Calculated properties

| crystal | space group | functional | result |
|---|---|---|---|
| Zr3TiZn8 | P3m1 | r²SCAN | Ti magnetic moment 1.37 μ_B |
| Sc3PN | Cmcm | r²SCAN | average Bader volume of Sc 11.5 Å3; average Bader volume of P 27.8 Å3; average Bader volume of N 15.0 Å3 |
| green phase BaDy2CuO5 | - | r²SCAN | elastic tensor component C11 248 GPa; elastic tensor component C12 81.8 GPa; elastic tensor component C13 95.4 GPa; elastic tensor component C22 301 GPa; elastic tensor component C23 71.2 GPa; elastic tensor component C33 195 GPa |
| Cu2AlBSe4 | I-4 | r2SCAN + spin-orbit coupling | valence-band split-off energy 0.14 eV; hole-band spin splitting 18 meV; coefficient α of the SOC-induced valence-band spin splitting 0.29 eV Å; CB spin splitting 0.00 meV |